InGaSb2 in P3m1, +4.5% shear strain between [11-20] and [1-100]; PET-MAD-S 1.6 (machine-learned potential) (remark: without LO-TO splitting); highest zone-center phonon frequency 206 cm⁻¹
silver lead phosphide Ag4PbP10 in R3m; PET-MAD-S 1.6 (machine-learned potential); volume 21.4 Å³ per atom